First-principles data

MoCoRh₅Ge in Pmmm, #47; DFT (r2SCAN) (remark: without LO-TO splitting); maximum zone-center phonon frequency (no LO-TO splitting) 259 cm⁻¹
MgInBr₂Cl in P4/mmm, #123, +1% uniaxial strain along [110]; DFT (r2SCAN) (remark: without LO-TO splitting); maximum zone-center phonon frequency (no LO-TO splitting) 325 cm⁻¹
VNbN₂ in Pmm2, #25; WC (remark: doubtful: it includes the strain energy of another functional's geometry); ΔHf -1.3 eV per atom
SrZrO₃ in Pnma, #62; DFT (r2SCAN); static dielectric constant ε0 36 [experimental value: static permittivity 30 (perovskite, ceramic)]
ordered Cs₁.₅Rb₀.₅PdSe₂ in C2, #5; r2SCAN+rVV10 (remark: doubtful: it includes the strain energy of another functional's geometry); ΔHf -1.1 eV per atom
Rh₂FeSb in I4/mmm, #139; hybrid DFT (HSE06); frequency of the lowest Γ-point optical mode (negative values denote imaginary frequencies) 94.24 cm⁻¹
ordered GeAs₀.₅P₀.₅ in I4₁md, #109; DFT (LDA); mean density of states in a window of roughly ±0.4 eV centred on EF 0.247 states/eV per atom; energy relative to the composition-weighted average of GeP and GeAs in their I4mm forms 13.7 meV atom⁻¹; maximum zone-centre vibrational frequency of the computational cell 320.7 cm⁻¹
ZrSc₇Bi₄ in I4̄2m, #121; DFT (PBEsol); frequency of the lowest Γ-point optical mode (negative values denote imaginary frequencies) 58.71 cm⁻¹
ordered TiMnAl₀.₅Ga₁.₅ in I4mm, #107; MACE-MPA-0 (machine-learned potential); B0 117 GPa
BaSnZnSb2 in Cmc21, at 2 GPa; DFT (PBEsol); volume 28 Å³/atom
NaAcPb₂Se₄ in I4/mmm, #139; DFT (PBEsol) (remark: doubtful); static dielectric constant ε0 76
Cd₂GeSe₄ in I4̄, #82; PET-MAD-S 1.6 (machine-learned potential); volume 27 Å³/atom